Compound & Space group & Method & Formation energy [eV per atom] \\
\hline
AlCuPt & P3m1, #156 & MACE-MPA-0 (machine-learned potential) & -0.36 \\
SnGe₃Se₄ & Cmmm, #65 & PBE & -0.26 \\